formula; symmetry; system; method; remark; result; lab value
CuPt-ordered InGaP2; R3m; (11-20) surface, 4.1 Å film; PET-MAD-S 1.6 (machine-learned potential); -; E_surf 0.60 J/m2; -
Al4CuRu; I422; neutral C in an interstitial position, 24-atom supercell, referenced to the pure elements; GGA-PBEsol; -; energy of formation 0.73 eV; -
ZnHgCdS3; P3m1; neutral Hg-on-Zn antisite, +2% biaxial strain in the (0001) plane of the ordered structure, 24-atom supercell, referenced to the pure elements; r²SCAN; doubtful: it includes the strain energy of another functional's geometry; energy of formation 1.00 eV; -
Ba2S3; I41md; -; rSCAN; -; calculated Eg^dir 1.881 eV; -
(001)-oriented cesium iodide surface; Fm-3m; 3.8 Å thick layer; GGA-PBEsol; -; electron affinity (EA) 1.44 eV; CsI (Pm-3m): electron affinity = 0.1 eV
(11-20)-oriented ordered GaP0.2As0.8 surface; R3m; 6.0 Å thick layer; GGA-PBEsol; -; electron affinity (EA) 4.91 eV; -
Cs4Ag3AuO4; Fmm2; -; SevenNet-l3i5 (machine-learned potential); -; mean atomic volume 28.7 Å^3/atom; -
Mg6S5Se; P3m1; Sb-for-Se substitution, sublattice concentration 1/4; LDA; -; substitution energy 3.36 eV; -